Calculated properties

PtAl2 (Fm-3m), fluorite-type structure, in compression along [110], other stresses relaxed by r²SCAN → true compressive stress at 0.8% compression 0.96 GPa, true compressive stress at 2% compression 2.21 GPa, true compressive stress at 4% compression 3.38 GPa, true compressive stress at 5% compression 3.64 GPa
intermetallic CoAl (Pm-3m), [110] compression with full transverse and shear relaxation by GGA-PBEsol → true compressive stress at 12% compression 27.9 GPa, true compressive stress at 13% compression 27.5 GPa, true compressive stress at 14% compression 26.4 GPa
SiC (F-43m), [110] compression with full transverse and shear relaxation by GGA-PBEsol → true compressive stress at 0.8% compression 3.70 GPa, true compressive stress at 2% compression 9.60 GPa, true compressive stress at 4% compression 20.3 GPa, true compressive stress at 6% compression 32.1 GPa, true compressive stress at 8% compression 45.2 GPa, true compressive stress at 10% compression 59.4 GPa